Calculated properties

At the WC level, 3C-silicon carbide in F-43m, No. 216 (-0.75% uniaxial deformation along [110]) shows a hole mass (harmonic mean over directions) of 0.486 m_e. Measurements on unstrained SiC (3C, F-43m) find a hole mass of 0.45 m_e. According to LDA, GaInSe2 in P-6m2, No. 187 (fixed InGaS2 cell) has a hole mass (harmonic mean over directions) of 0.272 m_e. According to AM05, BaSrTi2O6 in P4mm has a hole mass (harmonic mean over directions) of 1.162 m_e. At the LDA level, Sn2ZnCdO6 in R3, No. 146 (-0.75% (10-10) biaxial strain) (remark: doubtful) shows a hole mass (harmonic mean over directions) of 2.483 m_e. According to LDA+U, Sn2MgO3 in P3m1, No. 156 (remark: doubtful: the gap is so narrow that the bands may be inverted) has a hole mass (harmonic mean over directions) of 0.580 m_e. At the revTPSS level, W4S3Se5 in P3m1, No. 156 (-2% (0001) biaxial strain) shows a hole mass (harmonic mean over directions) of 1.040 m_e. According to SCAN, Rb2ZrF6 (rubidium hexafluorozirconate) in P-3m1, No. 164 (remark: doubtful) has a hole mass (harmonic mean over directions) of 7.889 m_e. According to PBEsol, Mg2LaKO4 in P4/mmm, No. 123 (+1.5% (001) biaxial strain) (remark: doubtful) has a hole mass (harmonic mean over directions) of 1.591 m_e.